DFT results

amorphous SiO2 with 4.1 Si-CH3 groups/nm², surface C atom (bonded to 3 H, and to C of the adsorbate; 1.8 Å below the adsorbate-free surface's top heavy atom) beside reacted benzaldehyde (turned into C8H9O (with CH3 from the slab, on Si)), surface coverage 0.69 nm⁻²
functional: r2SCAN+rVV10
remark: one small patch, and a learned potential made the glass; other products may be lower
bond length d(C-H): 1.09 Å
length of the C–C bond to the adsorbate: 1.52 Å

amorphous In-Ga-Zn oxide (In:Ga:Zn = 1:2:1), O atom (bonded to 1 In, 1 Ga and 1 Zn; 3.22 Å from the defect) at interstitial H (charge -1; as H on metal; nearest metals Ga at 1.6 Å, Ga at 2.4 Å, Ga at 2.7 Å, Ga at 2.8 Å and Zn at 3.4 Å)
functional: HSE06 on r2SCAN geometries
remark: such values missed their lab check; a learned potential made the glass; usually not the lowest form at this charge
¹⁷O quadrupolar coupling constant C_Q: 6.17 MHz

H–Zr pair (neutral atoms, isolated), energy: CM frame, scattering: classical, potential: repulsive part, state: lowest found
functional: scalar-relativistic PBE0
remark: not checked against measurements
σ_m at 100 eV: 1.11 Å²
σ_m at 300 eV: 0.500 Å²
σ_m at 1000 eV: 0.164 Å²
σ_m at 3000 eV: 0.0518 Å²

polar o-phase (Pca21) HfO2 (100) film with 6 layers of metal ions and vacuum on both sides, polar axis ∥ c, 1 O removed and 1 NH put in instead at each surface of a 25 Å² cell
functional: r2SCAN+rVV10
remark: not checked against measurements
mean cation–NH bond distance for 2-fold coordinated NH at the surface: 2.10 Å
average q_Bader of surface NH bound to 2 cations: -1.16 e
⟨M–O⟩ bond length of 2-coordinated surface O atoms: 2.00 Å
avg. Bader charge of surface O (CN = 2): -1.28 e
⟨M–O⟩ bond length of 3-coordinated surface O atoms: 2.06 Å
avg. Bader charge of surface O (CN = 3): -1.30 e

(001) face of bare monoclinic WO3, ordered monolayer of the phosphonic acid C11H25O3P (R-PO(OH)2 → RPO3H* + H*, R = undecyl, H* on a surface anion), 1.84 molecules per square nanometre, with 1 in the computational cell
functional: rev-vdW-DF2
remark: this kind of calculation missed its lab check; such changes were mostly too negative; protons moved, so the layer isn't quite the equation's product
work function shift relative to the uncoated surface, from the vacuum potential step in the absence of band bending: -1.24 eV

hexagonal Ti5Si3
functional: TASK
remark: not checked against measurements
Fermi surface area (both spin channels included): 13.8 Å⁻²
Fermi velocity averaged over the Fermi surface: 3.18 ×10⁵ m/s
electronic density of states at the Fermi energy, N(E_F): 0.428 states/(eV atom)

reaction of the GeO2 model cluster Ge(OH)3-OGe(OH)3 with HF2⁻ and NH4⁺ in water that breaks the Ge–O bond, explicit solvation by 3 extra waters, 1 molar etchant in preassociated form, associative channel
functional: ωB97M-V/C-PCM//B3LYP-D4
remark: this method missed its lab check; the change with temperature is unreliable
lg(k/s⁻¹) per bond from Eyring theory at 80 °C and c(preassociated etchant) = 1 mol/L: 7.8

cubic Al2Sc (Fd-3m), C interstitial (C_i)
functional: r2SCAN + defect scattering theory
remark: not checked against measurements
Δρ_0/c in the dilute limit: 21.7 μΩ cm per at.%

SiN(CH3)2 adsorbed on Si-terminated ZrSi2(021) (axes c < a < b)
functional: rev-vdW-DF2
remark: this method missed its lab check
reaction energy of formation from gaseous CH4, NH3, SiH4 and H2: 0.41 eV

gas-phase reaction CH3C(O)OH + cyclo[CH2SiH2CH2SiH2] → CH3SiH2CH2SiH2OC(CH3)O, second reactant: a molecular model of a carbosilane ring of two Si; surface modeled: a low-k organosilicate
functional: ωB97M-V//ωB97X-D3(BJ)
remark: not checked against measurements
ΔH of reaction at 298 K: -175.3 kJ/mol
ΔG_rxn (100 °C, 1 bar): -118.9 kJ/mol
ΔG_rxn (200 °C, 1 bar): -103.0 kJ/mol
ΔG_rxn (300 °C, 1 bar): -87.2 kJ/mol
ΔG_rxn (400 °C, 1 bar): -71.4 kJ/mol

clean (001) surface of C54-phase TiSi2 compared with an amorphous SiO2 surface bearing 4.1 OH/nm², initial uptake of tricarbonyl(trimethylenemethane)ruthenium after the inhibitor trimethoxy(propyl)silane (100 Pa; a full layer wherever it stays), precursor pressure of 10 Pa
functional: transition-state theory on rev-vdW-DF2//r2SCAN+rVV10 (no better than guessing on published processes)
remark: this method missed its lab check on sticking probabilities; first steps on ideal surfaces, not a film's selectivity; one patch of a glass that a learned potential made; the limits are for a further step that takes 1 s or no time; the reference surface relaxed to a lower form; the slab has a lower form; this approach missed its lab check on selectivity; uptake on TiSi2(001) is rough
lower bound on log10 of the TiSi2(001):SiO2 uptake-rate ratio at 150 °C: 2.6
lower bound on log10 of the TiSi2(001):SiO2 uptake-rate ratio at 250 °C: 7.9
lower bound on log10 of the TiSi2(001):SiO2 uptake-rate ratio at 350 °C: 7.5
upper limit of lg(R_TiSi2(001)/R_SiO2) at T = 150 °C: 5.9
upper limit of lg(R_TiSi2(001)/R_SiO2) at T = 250 °C: 10.3
upper limit of lg(R_TiSi2(001)/R_SiO2) at T = 350 °C: 11.6

bare Cu(111), reaction Ru(EtCp)2 → Ru(EtCp)* + EtCp* (Ru(EtCp)2 = bis(ethylcyclopentadienyl)ruthenium) at a full inhibitor layer of trichloro(propyl)silane (bound by Si(nPr)Cl3 → SiC3H7Cl2* + Cl*; 2.0 per nm²), less one molecule per cell,, 1.48 nm² cell, gas at 10 Pa
functional: transition-state theory on r2SCAN+rVV10
remark: not checked against measurements; an unconfirmed saddle; the inhibitors move aside, over an unknown barrier; with estimated vibrations
log10 of the prefactor of the reaction from the adsorbed state in s⁻¹ at 250 °C: 13.9
log10 of the rate constant from the adsorbed state in s⁻¹ at 250 °C: 3.6

S–Ga pair (neutral atoms, isolated), lowest-lying state found, measured from the free-atom dissociation limit
functional: scalar-relativistic Hartree-Fock
remark: not checked against measurements
interatomic potential energy U(r) at r = 1.1 Å: 48.29 eV
interatomic potential energy U(r) at r = 1.2 Å: 31.37 eV
interatomic potential energy U(r) at r = 1.3 Å: 19.68 eV
interatomic potential energy U(r) at r = 1.4 Å: 11.64 eV
interatomic potential energy U(r) at r = 1.5 Å: 6.204 eV
interatomic potential energy U(r) at r = 1.6 Å: 2.648 eV

gas-phase reaction In(nBu)Cl2 → InHCl2 + C4H8, C4H8: 1-butene
functional: transition-state theory on ωB97M(2)//PBE0-D3(BJ)
remark: not checked against measurements
log10 of the high-pressure-limit rate constant in s⁻¹ at 200 °C: -8.3
log10 of the high-pressure-limit rate constant in s⁻¹ at 300 °C: -4.6
log10 of the high-pressure-limit rate constant in s⁻¹ at 400 °C: -2.0

Si-O bond breaking by HF2⁻(aq) in SiO2 modeled as a Si(OSiH3)2F-OSiH3 cluster, 3 added explicit waters, c(etchant) = 1 mol/L, along the associative path
functional: ωB97M-V/C-PCM//B3LYP-D4
remark: this method missed its lab check; B3LYP-D4 and ωB97M-V disagree, so the saddle may be misplaced
maximum Gibbs energy rise from the reactants or any minimum to a later transition state at 25 °C: 57.0 kJ/mol
log10 k (Eyring, per bond, k in s⁻¹, 25 °C, 1 M etchant): 2.8

the reaction CH2CHCH2O* → CH2CHCH2* + O* on Ru(0001)
functional: harmonic transition-state theory on rev-vdW-DF2
remark: this method missed its lab check on barriers
base-10 logarithm of the forward reaction rate constant in s⁻¹ at 200 °C: 7.3
base-10 logarithm of the forward reaction rate constant in s⁻¹ at 300 °C: 8.4
base-10 logarithm of the forward reaction rate constant in s⁻¹ at 400 °C: 9.2
log10 k_b (s⁻¹ per site, unit coverages) at 300 °C: -1.2

AlN(10-10), with one OH on each top Al and one H on each top N, after replacing 2.2 OH per nm² by Cl, reaction OH(surface) + HCl(g) → Cl(surface) + H2O(g), 0.93 nm² cell
functional: rev-vdW-DF2//r2SCAN+rVV10
remark: not checked against measurements; the starting surface has a lower form
avg. reaction energy, zero to current coverage: -0.14 eV
interval-averaged reaction energy (coverage from 1.1/nm² to the current coverage): -0.12 eV

the reaction cyclo[BBB]* → BBB* on Ir(211)
functional: r2SCAN+rVV10//rev-vdW-DF2
remark: the same calculation in rev-vdW-DF2 missed its lab check; no saddle, as the path falls straight to the products; the top lies below the separated reactants or products
energy of the highest point on the proposed path relative to the adsorbed reactant: -0.08 eV

Pb⁺ production in the gas phase through e⁻ + PbCl → Pb⁺ + Cl + 2e⁻
functional: r2SCAN-D4//ωB97X-D3(BJ)
remark: not checked against measurements
thermochemical threshold at 0 K: 10.47 eV

rutile-type TiO2 with 1 La and 1 Sb substituted on the Ti sublattice per 8-formula-unit cell, energetically most favorable arrangement found, stress-free (C2), referred to the ideal rutile cell with a ≤ b
functional: DFT-LDA
remark: not checked against measurements; the rutile cell is partly reconstructed; functionals give different forms of the rutile cell; the cell is polar, so this may be a frozen ferroelectric's response; undoped rutile TiO2 comes out much too soft; includes local shifts around the defects
polarization P from ionic displacements and formal charges: 8.4 μC cm⁻²

interstitial F at the metastable form of the coincidence interface of Al3Sc(111) with N-terminated wurtzite AlN(000-1), Γ = 1/1.16 atoms/nm², 4:13 interface supercell, twisted by 13.9°, AlN lattice strained 3.2% and 3.2%
functional: RPBE
remark: the same calculation in r2SCAN missed its lab check; an idealized interface, with no sites tried inside the AlN; the clean interface may be only metastable; the conductor would break within itself first; the fracture surfaces are metastable
solute-induced change in the work of separation per solute atom in the Rice-Wang model, solute on the Al3Sc side after fracture (negative = embrittling): -1.70 eV

P–Ag pair (neutral atoms, isolated), lowest-lying state found, measured from the free-atom dissociation limit
functional: scalar-relativistic ωB97M-V
remark: not checked against measurements
interatomic potential energy U(r) at r = 0.25 Å: 7619.4 eV
interatomic potential energy U(r) at r = 0.3 Å: 5054.7 eV
interatomic potential energy U(r) at r = 0.35 Å: 3517.0 eV
interatomic potential energy U(r) at r = 0.4 Å: 2468.0 eV
interatomic potential energy U(r) at r = 0.45 Å: 1767.1 eV
interatomic potential energy U(r) at r = 0.5 Å: 1298.6 eV

orthorhombic ZrO2 (Pca21), Pd interstitial (Pd_i)
functional: HSE06 hybrid DFT
remark: a lower state may be missing; this method missed its lab check on levels
full width at half maximum of the emission band at room temperature for hole capture at charge 0: 0.76 eV

Si3H8_ad + Br_ad → SiH3SiH2SiH2_ad + HBr_ad on TiSi(210) (Si-terminated, b < c < a)
functional: harmonic transition-state theory on r2SCAN+rVV10//rev-vdW-DF2
remark: the same calculation in rev-vdW-DF2 missed its lab check on barriers; an adsorbate has partly split; a lower path, on which other bonds change too, may exist
log10(k_f/s⁻¹) at 200 °C, per site at unit coverages: -3.3
log10(k_f/s⁻¹) at 300 °C, per site at unit coverages: -0.3
log10(k_f/s⁻¹) at 400 °C, per site at unit coverages: 1.7
log10 k_b (s⁻¹ per site, unit coverages) at 300 °C: 7.6